Within transition-state theory on RPBE//r²SCAN+rVV10, the reaction NH3(g) → NH2* + H* (dissociative adsorption; NH2 goes to the Si atom and H to the Ge atom) at the two atoms of one dimer (bare Si and bare Ge) on clean Si(001)-2×1 (2.36 nm² cell) (remark: r2SCAN+rVV10 missed its lab check on barriers) is found to have a base-10 logarithm of the per-site rate (s⁻¹, per free site) of barrier crossing from the gas at 1 Torr and 400 °C of 1.3, a base-10 logarithm of the per-site rate (s⁻¹, per free site) of barrier crossing from the gas at 1 Torr and 600 °C of 1.5, a base-10 logarithm of the per-site rate (s⁻¹, per free site) of barrier crossing from the gas at 1 Torr and 800 °C of 1.7, a base-10 logarithm of the per-site rate (s⁻¹, per free site) of barrier crossing from the gas at 1 Torr and 1000 °C of 1.9, a log10 k (s⁻¹) for barrier crossing from the adsorbed state, 400 °C of 4.7 and a log10 k (s⁻¹) for barrier crossing from the adsorbed state, 600 °C of 6.5. Within transition-state theory on ωB97M-V//r²SCAN+rVV10, the etch step (*Si)2(*SiF)SiF + HF(g) → (*Si)(*SiF)SiF2 + *SiH (HF breaking the Si-Si back bond) on Si(100)(2×1)-F, one F atop each dimer atom (periodic surface cell, 1.18 nm² in area) (remark: r2SCAN+rVV10 missed its lab check on barriers) is found to have a log10 of the rate per empty site in s⁻¹ for gas-phase reactant at 1 Torr crossing the barrier at 25 °C of -18.4, a log10 of the rate per empty site in s⁻¹ for gas-phase reactant at 1 Torr crossing the barrier at 250 °C of -9.2, a log10 of the rate per empty site in s⁻¹ for gas-phase reactant at 1 Torr crossing the barrier at 600 °C of -4.2, a log10 k (k in s⁻¹) at 25 °C, starting from the adsorbed state of -15.3, a log10 k (k in s⁻¹) at 250 °C, starting from the adsorbed state of -3.5 and a log10 k (k in s⁻¹) at 600 °C, starting from the adsorbed state of 2.8. Within transition-state theory on HSE06-D3(BJ)//r²SCAN+rVV10, the reaction O-SiHMe2* + H → O-SiHMe(CH2)* + H2 (hydrogen abstraction by a radical; following O-H* + SiH2Me2 → O-SiHMe2* + H2; the grafted Si is bonded to one O of the surface) on α-cristobalite SiO2(101) with 4.9 single silanols per nm² (1.63 nm² cell) (remark: not checked against measurements) is found to have a log10 reaction rate (s⁻¹ per free site, from the gas, 1 Torr, 100 °C) of 1.4, a log10 reaction rate (s⁻¹ per free site, from the gas, 1 Torr, 200 °C) of 2.3, a log10 reaction rate (s⁻¹ per free site, from the gas, 1 Torr, 300 °C) of 2.8 and a log10 reaction rate (s⁻¹ per free site, from the gas, 1 Torr, 400 °C) of 3.2.